Calculated properties

PBEsol on r²SCAN+rVV10 geometries gives Ruddlesden-Popper Sr3Zr2O7 (stress-free, space group Cmc21, the ideal Ruddlesden-Popper cell's axes a ≤ b) (remark: not checked against measurements) a mean O Born charge Z* parallel to a of -2.71 e, a mean O BEC along b of -2.71 e and an average c-axis Born charge of oxygen of -2.64 e. PBEsol on r²SCAN+rVV10 geometries gives rutile TiO2–HfO2 with (001) superlattice ordering (1 and 3 cation planes in turn, stress-free, space group Cmmm, the ideal rutile cell's axes a ≤ b) (remark: not checked against measurements) a mean O Born charge Z* parallel to a of -2.81 e, a mean O BEC along b of -2.81 e and an average c-axis Born charge of oxygen of -3.27 e. PBEsol on r²SCAN+rVV10 geometries predicts that rutile TiO2–GeO2 with (101) superlattice ordering (1/1 cation-layer sequence, stress-free, sp. gr. P21/c, ideal rutile axis convention) (remark: not checked against measurements) has a mean O Born charge Z* parallel to a of -2.61 e, a mean O BEC along b of -2.62 e and an average c-axis Born charge of oxygen of -2.98 e. PBEsol on r²SCAN+rVV10 geometries gives Zr-doped rutile TiO2 (2 Zr replacing Ti in 8 formula units) (single SQS, zero stress, space group P1, ideal rutile axes with a ≤ b) (remark: not checked against measurements) a mean O Born charge Z* parallel to a of -2.94 e, a mean O BEC along b of -2.95 e and an average c-axis Born charge of oxygen of -3.59 e. PBEsol on r²SCAN+rVV10 geometries predicts that rutile TiO2 with 2 Gd_Ti and 1 V_O per 12-f.u. cell (most stable ordering identified (P1), optimized at zero stress, undistorted rutile axes labeled so that a ≤ b) (remark: not checked against measurements; the rutile cell is partly reconstructed; the rutile cell can't hold a distortion that may lower it) has a mean O Born charge Z* parallel to a of -2.68 e, a mean O BEC along b of -2.67 e and an average c-axis Born charge of oxygen of -3.10 e. PBEsol on r²SCAN+rVV10 geometries gives rutile TiO2 with 2 Y_Ti and 1 V_O per 8-f.u. cell (most stable candidate in the search, (101) layer of P1 symmetry locked in plane to the IrO2 lattice, rutile prototype axes) (remark: not checked against measurements; the rutile cell is partly reconstructed) a mean O Born charge Z* parallel to a of -2.64 e, a mean O BEC along b of -2.61 e and an average c-axis Born charge of oxygen of -2.89 e. PBEsol on r²SCAN+rVV10 geometries gives rutile TiO2 with 2 Al_Ti and 1 V_O per 16-f.u. cell (most stable candidate in the search, (100) layer of P1 symmetry locked in plane to the RuO2 lattice, rutile prototype axes) (remark: not checked against measurements; the rutile cell can't hold a distortion that may lower it) a mean O Born charge Z* parallel to a of -2.79 e, a mean O BEC along b of -2.76 e and an average c-axis Born charge of oxygen of -3.11 e. PBEsol on r²SCAN+rVV10 geometries predicts that a (001) superlattice of rutile TiO2 and ZrO2 (1 and 1 cation planes in turn, stress-free, space group Cmc21, the ideal rutile cell's axes a ≤ b) (remark: not checked against measurements) has a mean O Born charge Z* parallel to a of -2.87 e, a mean O BEC along b of -2.87 e and an average c-axis Born charge of oxygen of -3.07 e. PBEsol on r²SCAN+rVV10 geometries predicts that rutile TiO2 with 2 Sc_Ti and 1 V_O per 8-f.u. cell (most stable candidate in the search, (101) layer of P1 symmetry locked in plane to the MoO2 lattice, rutile prototype axes) (remark: not checked against measurements) has a mean O Born charge Z* parallel to a of -2.55 e, a mean O BEC along b of -2.70 e and an average c-axis Born charge of oxygen of -3.12 e. PBEsol on r²SCAN+rVV10 geometries predicts that rutile TiO2 with 2 Al_Ti and 1 V_O per 8-f.u. cell (most stable of the arrangements considered, (110) epilayer, 50% of the pseudomorphic strain on MoO2, symmetry Cm, ideal rutile lattice directions, a no longer than b) (remark: not checked against measurements) has a mean O Born charge Z* parallel to a of -2.51 e, a mean O BEC along b of -2.51 e and an average c-axis Born charge of oxygen of -3.08 e. PBEsol on r²SCAN+rVV10 geometries gives the perovskite polymorph of SrTiO3 ((110) film at -1% biaxial strain, space group Imm2, pseudocubic axes a ≤ b) (remark: not checked against measurements) a mean O Born charge Z* parallel to a of -3.26 e, a mean O BEC along b of -3.26 e and an average c-axis Born charge of oxygen of -3.28 e. PBEsol on r²SCAN+rVV10 geometries predicts that Y-doped rutile TiO2 with 2 Y replacing Ti and 2 interstitial Li per 8 formula units (lowest arrangement found, stress-free, space group Ima2, the ideal rutile cell's axes a ≤ b) (remark: not checked against measurements) has a mean O Born charge Z* parallel to a of -2.61 e, a mean O BEC along b of -2.61 e, an average c-axis Born charge of oxygen of -2.88 e, a mean Li Born charge Z* parallel to a of 1.12 e, a mean Li BEC along b of 1.12 e and an average c-axis Born charge of lithium of 0.94 e. PBEsol on r²SCAN+rVV10 geometries gives rutile TiO2 with 2 Nd_Ti and 1 V_O per 8-f.u. cell (most stable ordering identified (P1), optimized at zero stress, undistorted rutile axes labeled so that a ≤ b) (remark: not checked against measurements; the rutile cell is partly reconstructed) a mean O Born charge Z* parallel to a of -2.42 e, a mean O BEC along b of -2.50 e and an average c-axis Born charge of oxygen of -2.81 e. PBEsol on r²SCAN+rVV10 geometries predicts that Sn-doped rutile TiO2 (1 Sn replacing Ti in 16 formula units) (stress-free, space group Fmmm, the ideal rutile cell's axes a ≤ b) (remark: not checked against measurements) has a mean O Born charge Z* parallel to a of -3.05 e, a mean O BEC along b of -3.05 e and an average c-axis Born charge of oxygen of -3.69 e.